Computed values

crystal & system & method & remark & A_iso(⁸⁹Y) [MHz] & ⁸⁹Y dipolar hyperfine coupling constant T (A∥ = A_iso + 2T) [MHz] \\
\hline
cubic yttrium oxide & aluminum substitutional on yttrium, charge +1, spin 1/2, on the Y site with 6 O at a mean 2.28 Å, about C1 symmetry, nucleus: Y with 6 O at 2.21 to 2.35 Å, 2.32 Å from the atom with the most spin & r2SCAN on HSE06 geometries & the isotropic part lacks core polarization & 5.80 & -0.16 \\